Within r²SCAN, V₂RhPt₃ (Pmm2, no. 25) is found to have a V 3d PDOS at E_F (states/eV/V atom) of 1.06, a Rh 4d PDOS at E_F (states/eV/Rh atom) of 0.54 and a Pt 5d PDOS at E_F (states/eV/Pt atom) of 0.31. PdPt₈Cu₂ (C2/m, no. 12) was studied in r²SCAN, where its Pd 4d PDOS at E_F (states/eV/Pd atom) equals 1.17, its Pt 5d PDOS at E_F (states/eV/Pt atom) equals 1.23 and its Cu 3d PDOS at E_F (states/eV/Cu atom) equals 0.37. Within r²SCAN, AgZn₂Ga (Imm2, no. 44) is found to have an Ag 4d PDOS at E_F (states/eV/Ag atom) of 0.063, a Zn 3d PDOS at E_F (states/eV/Zn atom) of 0.009, a Ga 4s PDOS at E_F (states/eV/Ga atom) of 0.15 and a Ga 4p PDOS at E_F (states/eV/Ga atom) of 0.28. Ti₉O₂N₄ (P3̄c1, no. 165) was studied in r²SCAN, where its Ti 3d PDOS at E_F (states/eV/Ti atom) equals 0.60, its O 2p PDOS at E_F (states/eV/O atom) equals 0.089 and its N 2p PDOS at E_F (states/eV/N atom) equals 0.073. Pd3Pt4Cu2 (C2/m) was studied in r²SCAN, where its Pd 4d PDOS at E_F (states/eV/Pd atom) equals 1.35, its Pt 5d PDOS at E_F (states/eV/Pt atom) equals 1.40 and its Cu 3d PDOS at E_F (states/eV/Cu atom) equals 0.41. Within r²SCAN, antiperovskite Y₃SnC is found to have an Y 4d PDOS at E_F (states/eV/Y atom) of 0.67, a Sn 5s PDOS at E_F (states/eV/Sn atom) of 0.003, a Sn 5p PDOS at E_F (states/eV/Sn atom) of 0.022 and a C 2p PDOS at E_F (states/eV/C atom) of 0.048. ScRh₂Ge (P4/mmm, no. 123) was studied in r²SCAN, where its Sc 3d PDOS at E_F (states/eV/Sc atom) equals 0.23, its Rh 4d PDOS at E_F (states/eV/Rh atom) equals 0.30, its Ge 4s PDOS at E_F (states/eV/Ge atom) equals 0.10 and its Ge 4p PDOS at E_F (states/eV/Ge atom) equals 0.18. Sc2Co2In (Cmmm) was studied in r²SCAN, where its Sc 3d PDOS at E_F (states/eV/Sc atom) equals 0.39, its Co 3d PDOS at E_F (states/eV/Co atom) equals 0.32, its In 5s PDOS at E_F (states/eV/In atom) equals 0.020 and its In 5p PDOS at E_F (states/eV/In atom) equals 0.35.